Calculated properties

rev-vdW-DF2//r2SCAN+rVV10 gives tricarbonyl(trimethylenemethane)ruthenium adsorbed on a full inhibitor layer of pivalic acid (bound by tBuCOOH + OH* → C5H9O2* + H2O; 2.8 per nm²), less one molecule per cell, on amorphous SiO2 with 4.1 OH per nm² (1.45 nm² cell) (remark: not checked against measurements; one patch of a glass that a learned potential made; the slab has a lower form) an energy change on adsorption of the intact molecule (negative if bound) of -0.64 eV.